[RPBE ΔSCF on r2SCAN+rVV10 geometries] bare TiN(100) surface, Cl atom (bonded to Si, and to Ti of the surface; one of 2 alike) of intact adsorbed SiMe2Cl2, adsorbed at a surface density of 0.86 × 10¹⁴ per cm² (remark: its lab check passed, but had no case like this; partly dissociated, with a bond stretched by over 18%; at best metastable, as a reacted form is lower): core-level Cl 2p3/2 binding energy (from the Fermi level, calibrated to one measured line) = 199.25 eV
[r2SCAN ΔSCF on r2SCAN+rVV10 geometries] bare β-Ga2O3(010), Cl atom (in Cl4Ta; bonded to Ta, and to Ga of the surface; Cl-Ta 2.71 Å, Cl-surface Ga 2.26 Å) of reacted TaCl5 (split into Cl4Ta (on Ga and O) and Cl (on Ga)), coverage 0.73 per nm² (remark: its lab check passed, but had no case like this; the surface is metastable, as it has a lower form; other products may be lower): core-level Cl 2p3/2 binding energy (from the vacuum level of the adsorbate-free surface, calibrated to one measured line) = 204.92 eV
[PBEsol ΔSCF on r2SCAN+rVV10 geometries] W(110)-(2×1) with 0.5 ML of O in threefold hollow sites, Cl atom (in Cl3Hf; bonded to Hf, and to W of the surface) of the adsorbed product of the step HfCl4 → HfCl3* + Cl*, adsorbed at a surface density of 0.88 × 10¹⁴ per cm² (remark: its lab check passed, but had no case like this; the product may have lower forms): core-level Cl 2p3/2 binding energy (from the Fermi level, calibrated to one measured line) = 199.30 eV
[PBEsol ΔSCF on r2SCAN+rVV10 geometries] bare Cu(111), Cl atom (in Cl4W; bonded to W, and to 2 Cu of the surface) of the adsorbed product of the step WCl5 → WCl4* + Cl*, coverage 1.14 per nm² (remark: its lab check passed, but had no case like this; may be in another magnetic state; the product may have lower forms): core-level Cl 2p3/2 binding energy (from the Fermi level, calibrated to one measured line) = 198.58 eV
[PBEsol ΔSCF on r2SCAN+rVV10 geometries] pristine tantalum (110) substrate, Cl atom (bonded to Hf, and to 3 Ta of the surface; one of 2 alike) of intact adsorbed HfCl4, adsorbed at a surface density of 0.81 × 10¹⁴ per cm² (remark: its lab check passed, but had no case like this; partly dissociated, with a bond stretched by over 18%): core-level Cl 2p3/2 binding energy (from the Fermi level, calibrated to one measured line) = 199.94 eV
[PBEsol ΔSCF on r2SCAN+rVV10 geometries] am-HfO2 with a surface F concentration of 6.7 at./nm², Cl atom (bonded to H, and to Hf of the surface; donating an H bond to F) of intact adsorbed HCl, adsorbed at a surface density of 0.84 × 10¹⁴ per cm² (remark: its lab check passed, but had no case like this; one small patch, and a learned potential made the glass; the surface is metastable, as it has a lower form; at best metastable, as a reacted form is lower): core-level Cl 2p3/2 binding energy (from the vacuum level of the adsorbate-free surface, calibrated to one measured line) = 206.86 eV
[PBEsol ΔSCF on HSE06 geometries] SiO2 on the polar planes of SiC (4H polytype), added Cl atom (bonded to 1 Si at 2.01 Å; 5.5 Å into the amorphous SiO2 from the interface at the Si face (0001) of 4H-SiC) at a Si dangling bond (backed by three O) with added Cl (charge 0; 5.0 Å into the amorphous SiO2 from the interface at the Si face (0001) of 4H-SiC) in a stack (remark: atoms' shifts narrowly missed their lab check; one small model of the interface): core-level Cl 2p3/2 binding energy (from the valence band maximum of 4H-SiC, calibrated to one measured line) = 198.68 eV
[r2SCAN ΔSCF on HSE06 geometries] (100)-oriented orthorhombic Hf0.5Zr0.5O2 on amorphous SiO2, added Cl atom (bonded to 1 Zr at 2.40 Å and 2 Hf at 2.52 to 2.83 Å; 0.6 Å into the orthorhombic Hf0.5Zr0.5O2 from the interface) at an O vacancy with added Cl (charge +1; 0.6 Å into the orthorhombic Hf0.5Zr0.5O2 from the interface) in a stack (remark: atoms' shifts narrowly missed their lab check; one small model of the interface; the alloy is an ordered stand-in): core-level Cl 2p3/2 binding energy (from the valence band maximum of orthorhombic Hf0.5Zr0.5O2, calibrated to one measured line) = 197.31 eV
[r2SCAN ΔSCF on r2SCAN+rVV10 geometries] clean α-Al2O3(0001), Cl atom (in Cl3Si; bonded to Si) of the adsorbed product of the step SiCl3* → SiCl2* + Cl* (earlier: Si2Cl6 dissociates at its bond to SiCl3; SiCl3 = trichlorosilyl), adsorbed at a surface density of 0.73 × 10¹⁴ per cm² (remark: its lab check passed, but had no case like this; the product may have lower forms): core-level Cl 2p3/2 binding energy (from the vacuum level of the adsorbate-free surface, calibrated to one measured line) = 204.09 eV
[HSE06 ΔSCF on r2SCAN+rVV10 geometries] bare GaN(10-10), Cl atom (bonded to Ta) of intact adsorbed TaCl5, coverage 1.01 per nm² (remark: its lab check passed, but had no case like this; partly dissociated, with a bond stretched by over 18%): core-level Cl 2p3/2 binding energy (from the vacuum level of the adsorbate-free surface, calibrated to one measured line) = 203.29 eV
[HSE06 ΔSCF on r2SCAN+rVV10 geometries] fluorinated wurtzite ZnO(10-10) with 11.9 F per nm², Cl atom (bonded to 2 Zn of the surface) of reacted SiHCl3 (split into Cl2HSi (on O) and Cl (on Zn)), adsorbed at a surface density of 0.75 × 10¹⁴ per cm² (remark: its lab check passed, but had no case like this; the surface is metastable, as it has a lower form; other products may be lower): core-level Cl 2p3/2 binding energy (from the vacuum level of the adsorbate-free surface, calibrated to one measured line) = 205.75 eV
[PBEsol ΔSCF on r2SCAN+rVV10 geometries] Ir(111), with a quarter layer of O in fcc hollows (2×2), Cl atom (bonded to Ga, and to Ir of the surface) of intact adsorbed GaCl3, coverage 0.98 per nm² (remark: its lab check passed, but had no case like this; at best metastable, as a reacted form is lower): core-level Cl 2p3/2 binding energy (from the Fermi level, calibrated to one measured line) = 198.58 eV
[PBEsol ΔSCF on r2SCAN+rVV10 geometries] (101) surface of α-cristobalite SiO2 with NH2 at a coverage of 4.9 nm⁻², Cl atom (no bond to the surface; accepting 3 H bonds from N) of reacted HCl (split into Cl (with no bond to the surface) and H (on N)), adsorbed at a surface density of 0.61 × 10¹⁴ per cm² (remark: its lab check passed, but had no case like this; one of several forms of this termination; the surface is metastable, as it has a lower form; other products may be lower): core-level Cl 2p3/2 binding energy (from the vacuum level of the adsorbate-free surface, calibrated to one measured line) = 201.46 eV
[PBEsol ΔSCF on r2SCAN+rVV10 geometries] non-crystalline Ta2O5 carrying 4.7 OH per nm² of surface, Cl atom (in AlCl; bonded to Al) of the adsorbed product of the step O-H* + O-AlMeCl* → (O)2AlCl* + CH4 (earlier: AlMe2Cl monomer binds at O-H and loses Me as CH4), adsorbed at a surface density of 0.79 × 10¹⁴ per cm² (remark: its lab check passed, but had no case like this; one small patch, and a learned potential made the glass; the surface is metastable, as it has a lower form; the product may have lower forms): core-level Cl 2p3/2 binding energy (from the vacuum level of the adsorbate-free surface, calibrated to one measured line) = 204.19 eV
[PBEsol ΔSCF on r2SCAN+rVV10 geometries] hydroxylated monoclinic ZrO2(-111) surface (4.5 bridging OH/nm²), Cl atom (bonded to Si, and to Zr of the surface; one of 2 alike) of intact adsorbed SiHCl3, adsorbed at a surface density of 0.75 × 10¹⁴ per cm² (remark: its lab check passed, but had no case like this; at best metastable, as a reacted form is lower; a bond of the surface opens): core-level Cl 2p3/2 binding energy (from the vacuum level of the adsorbate-free surface, calibrated to one measured line) = 203.31 eV
[PBEsol ΔSCF on r2SCAN+rVV10 geometries] bare GaAs(110) surface, Cl atom (bonded to Al, and to Ga of the surface) of intact adsorbed AlMe2Cl, adsorbed at a surface density of 0.74 × 10¹⁴ per cm² (remark: its lab check passed, but had no case like this): core-level Cl 2p3/2 binding energy (from the vacuum level of the adsorbate-free surface, calibrated to one measured line) = 204.00 eV
[r2SCAN ΔSCF on r2SCAN+rVV10 geometries] OH/H-terminated Ge(100)-(2×1) (one of each per dimer, all OH on the same side of the dimer row), Cl atom (in ClF, which has no bond to the surface; bonded to F) of reacted ClF3 (split into ClF (with no bond to the surface) and 2 × F (on Ge)), adsorbed at a surface density of 0.78 × 10¹⁴ per cm² (remark: other products may be lower; less sure, as electrons probably drifted into a level that the hole pulls down; a charge-transfer final state, so the main line may lie higher): core-level Cl 2p3/2 binding energy (from the vacuum level of the adsorbate-free surface, calibrated to one measured line) = 204.22 eV
[r2SCAN ΔSCF on r2SCAN+rVV10 geometries] bare 4H-SiC(11-20), Cl atom (bonded to Hf; Cl-Hf 2.32 Å) of intact adsorbed HfCl4, coverage 0.93 per nm² (remark: its lab check passed, but had no case like this): core-level Cl 2p3/2 binding energy (from the vacuum level of the adsorbate-free surface, calibrated to one measured line) = 204.78 eV
[PBEsol ΔSCF on r2SCAN+rVV10 geometries] Mo(110)-(2×1) with 0.5 ML of O in threefold hollow sites, Cl atom (bonded to Mo, and to 2 Mo of the surface) of intact adsorbed MoOCl4, adsorbed at a surface density of 0.89 × 10¹⁴ per cm² (remark: its lab check passed, but had no case like this; partly dissociated, with a bond stretched by over 18%; at best metastable, as a reacted form is lower): core-level Cl 2p3/2 binding energy (from the Fermi level, calibrated to one measured line) = 198.89 eV
[RPBE ΔSCF on r2SCAN+rVV10 geometries] pristine aluminum (111) substrate, Cl atom (bonded to Al of the surface; one of 2 alike) of intact adsorbed Si2Cl6, adsorbed at a surface density of 0.91 × 10¹⁴ per cm² (remark: its lab check passed, but had no case like this; partly dissociated, with a bond stretched by over 18%; at best metastable, as a reacted form is lower): core-level Cl 2p3/2 binding energy (from the Fermi level, calibrated to one measured line) = 198.72 eV
[r2SCAN ΔSCF on r2SCAN+rVV10 geometries] bare Au(111), Cl atom (in Cl4Mo; bonded to Mo; Cl-Mo 2.31 Å) of the adsorbed product of the step MoCl5 → MoCl4* + Cl*, coverage 0.86 per nm² (remark: its lab check passed, but had no case like this; the real surface's full reconstruction is left out; the product may have lower forms): core-level Cl 2p3/2 binding energy (from the Fermi level, calibrated to one measured line) = 197.76 eV
[r2SCAN ΔSCF on r2SCAN+rVV10 geometries] Ru(0001)-(2×2) with 0.25 ML of O in hcp sites, Cl atom (in Cl3Si; bonded to Si, and to Ru of the surface; one of 4 alike) of the adsorbed product of the step Si2Cl6 → SiCl3* + SiCl3* (SiCl3 = trichlorosilyl), adsorbed at a surface density of 0.99 × 10¹⁴ per cm² (remark: its lab check passed, but had no case like this; the product may have lower forms): core-level Cl 2p3/2 binding energy (from the Fermi level, calibrated to one measured line) = 199.43 eV
[RPBE ΔSCF on r2SCAN+rVV10 geometries] adsorbate-free cubic-phase TaN(100) with structural distortion, Cl atom (bonded to Mo, and to Ta of the surface; Cl-Mo 2.42 Å, Cl-surface Ta 2.40 Å) of intact adsorbed MoOCl4, adsorbed at a surface density of 0.65 × 10¹⁴ per cm² (remark: its lab check passed, but had no case like this; the thin slab distorts; the surface is metastable, as it has a lower form; partly dissociated, with a bond stretched by over 18%; the slab is probably too thin, so it may be 0.4 eV off; at best metastable, as a reacted form is lower): core-level Cl 2p3/2 binding energy (from the Fermi level, calibrated to one measured line) = 199.36 eV
[r2SCAN ΔSCF on r2SCAN+rVV10 geometries] hydroxylated hexagonal La2O3(0001), with 10.0 OH per nm², Cl atom (bonded to La of the surface; accepting 4 H bonds from O; one of 2 alike) of reacted SiH2Cl2 (split into SiH2 (on O) and 2 × Cl (on La)), coverage 0.83 per nm² (remark: its lab check passed, but had no case like this; one of several forms of this termination; the surface is metastable, as it has a lower form; other products may be lower; a little less sure, as it converged slowly): core-level Cl 2p3/2 binding energy (from the vacuum level of the adsorbate-free surface, calibrated to one measured line) = 201.83 eV